First-principles data

Q: What does r2SCAN give for the neutral Sc vacancy in Sc2CdO4 [Fd-3m] (28-atom host supercell) (remark: doubtful)?
A: The net spin magnetic moment per cell is 3.001 μ_B.